When Ga3RbO5 [R-3c, No. 167] is calculated with HSE06, the calculated band gap is 4.59 eV.